DFT results

Calculations on Cs2KTlO3 [C2/m, monoclinic] with r²SCAN with spin–orbit coupling yield a SOC-induced valence-band spin splitting of 0.00 meV, a valence-band linear Rashba/Dresselhaus spin-splitting coefficient of 0.00 eV Å, a spin splitting of the conduction band of 0.00 meV and a SOC-induced spin-splitting parameter α (conduction band) of 0.00 eV Å.
With r²SCAN with spin–orbit coupling, we obtain for CaY2SnO6 [R-3, rhombohedral] a SOC-induced valence-band spin splitting of 0.00 meV, a valence-band linear Rashba/Dresselhaus spin-splitting coefficient of 0.00 eV Å, a spin splitting of the conduction band of 0.00 meV and a SOC-induced spin-splitting parameter α (conduction band) of 0.00 eV Å.
Calculations on KPbB5O9 [P21/c, monoclinic] with r²SCAN with spin–orbit coupling yield a SOC-induced valence-band spin splitting of 0.00 meV, a valence-band linear Rashba/Dresselhaus spin-splitting coefficient of 0.00 eV Å, a spin splitting of the conduction band of 0.00 meV and a SOC-induced spin-splitting parameter α (conduction band) of 0.00 eV Å.
With r²SCAN with spin–orbit coupling, we obtain for CdSb2Se4 [C2/m, monoclinic] a SOC-induced valence-band spin splitting of 0.00 meV, a valence-band linear Rashba/Dresselhaus spin-splitting coefficient of 0.00 eV Å, a spin splitting of the conduction band of 0.00 meV and a SOC-induced spin-splitting parameter α (conduction band) of 0.00 eV Å.
With r²SCAN with spin–orbit coupling, we obtain for ZrMo2O8 [C2/c, monoclinic] a SOC-induced valence-band spin splitting of 0.00 meV, a valence-band linear Rashba/Dresselhaus spin-splitting coefficient of 0.00 eV Å, a spin splitting of the conduction band of 0.00 meV and a SOC-induced spin-splitting parameter α (conduction band) of 0.00 eV Å.
Calculations on Sr3C3H2 [Cmcm] with r²SCAN with spin–orbit coupling yield a SOC-induced valence-band spin splitting of 0.00 meV, a valence-band linear Rashba/Dresselhaus spin-splitting coefficient of 0.00 eV Å, a spin splitting of the conduction band of 0.00 meV and a SOC-induced spin-splitting parameter α (conduction band) of 0.00 eV Å.
With r²SCAN with spin–orbit coupling, we obtain for SrPa2Se6 [P-31m, trigonal] a SOC-induced valence-band spin splitting of 0.00 meV, a valence-band linear Rashba/Dresselhaus spin-splitting coefficient of 0.00 eV Å, a spin splitting of the conduction band of 0.00 meV and a SOC-induced spin-splitting parameter α (conduction band) of 0.00 eV Å.
Calculations on SrZn2Ti2O7 [Imm2, orthorhombic] with r²SCAN with spin–orbit coupling yield a SOC-induced valence-band spin splitting of 1 meV and a spin splitting of the conduction band of 0.00 meV.
With r²SCAN with spin–orbit coupling, we obtain for Rb2PbF6 [P-3m1, trigonal] a SOC-induced valence-band spin splitting of 0.00 meV, a valence-band linear Rashba/Dresselhaus spin-splitting coefficient of 0.00 eV Å, a spin splitting of the conduction band of 0.00 meV and a SOC-induced spin-splitting parameter α (conduction band) of 0.00 eV Å.
With r²SCAN with spin–orbit coupling, we obtain for La3BeSbS7 [P63, hexagonal] a SOC-induced valence-band spin splitting of 0.00 meV and a spin splitting of the conduction band of 0.00 meV.
Calculations on Na2InO2F [Pmmn, orthorhombic] with r²SCAN with spin–orbit coupling yield a SOC-induced valence-band spin splitting of 0.00 meV, a valence-band linear Rashba/Dresselhaus spin-splitting coefficient of 0.00 eV Å, a spin splitting of the conduction band of 0.00 meV and a SOC-induced spin-splitting parameter α (conduction band) of 0.00 eV Å.
With r²SCAN with spin–orbit coupling, we obtain for NaInI4 [P21/c] a SOC-induced valence-band spin splitting of 0.00 meV, a valence-band linear Rashba/Dresselhaus spin-splitting coefficient of 0.00 eV Å, a spin splitting of the conduction band of 0.00 meV and a SOC-induced spin-splitting parameter α (conduction band) of 0.00 eV Å.